Calculated properties

1. aluminium arsenide (AlAs), (110) surface plane, 18.2 Å thick film: PBE+D3 ionization potential 5.4 eV [measured: AlAs (F-43m): ionisation energy 6 eV]
2. InGaS2 (P63mc), sheet, 1 layer: LDA (remark: doubtful) ionization potential 6.7 eV
3. Hf2SnS3O3, sheet: PBEsol (remark: doubtful) ionization potential 5.8 eV
4. wolframite-type ScTaO4 (P2/c), (001) surface, 7.7 Å film: PBE ionization potential 6.5 eV
5. ZnSe, (110) film, about 12 Å thick, with Te for the outermost Se: PBE+D3 ionization potential 5.0 eV
6. dipotassium triselenide (K2Se3) (Cmc21), (110) surface plane, 17.9 Å thick film: PBE ionization potential 4.2 eV
7. beta-Ga2O3 (C2/m), (100) surface, 11.8 Å film: HSE06@PBE ionization potential 8.3 eV
8. BaCa2Sb2 (11-20) surface (P-3m1), 5.1 Å thick film: LDA ionization potential 3.9 eV
9. GeSb2Se2Te2 (R3m), 2D form, 1-layer: LDA (remark: doubtful) ionization potential 4.6 eV
10. Cs3OCl (010) surface (Pnma), 9.0 Å thick film: LDA ionization potential 2.1 eV
11. Pt2SSe2Te (P3m1), 2D form, 1-layer: PBE+D3(BJ) (remark: doubtful) ionization potential 5.0 eV
12. ScCu3In2O6 (010) surface (C2/m), 14.8 Å thick film: PBEsol ionization potential 4.4 eV
13. InCu3O2 (0001) surface (R-3m), 13.0 Å thick film: PBE+D3 ionization potential 4.3 eV
14. rutile-type calcium dibromide (001) surface, 4.4 Å thick film: r²SCAN ionization potential 7.7 eV
15. cadmium(II) chloride (CdCl2) (R-3m), 2D form, 1-layer: LDA ionization potential 8.2 eV
16. chromium(III) oxide chloride (CrOCl) (Pmmn), 2D form, 1-layer: PBE ionization potential 5.7 eV
17. Sn2GeSeTe2 (P21/m), (010) surface, 4.3 Å film: PW91 ionization potential 4.6 eV
18. beta-sodium metaaluminate (010) surface, 10.6 Å thick film: PBE ionization potential 5.7 eV
19. Mg2ZnO3 (P-3m1), (10-10) surface, 10.4 Å film: PBEsol ionization potential 4.0 eV
20. delafossite LaCuO2 (10-10) surface (R-3m), 6.7 Å thick film: WC ionization potential 4.0 eV
21. InGaP2 (11-20) surface (P3m1), 6.0 Å thick film: PBEsol ionization potential 5.5 eV
22. alpha-NaS (P-62m), (10-10) surface, 11.0 Å film: PBE0@PBE ionization potential 4.7 eV
23. GeSiO4 (001) surface (P21/c), 9.3 Å thick film: PBEsol ionization potential 7.2 eV
24. 3R-MoSSe, 2D form, 4L: PBE+D3(BJ) (remark: doubtful) ionization potential 3.6 eV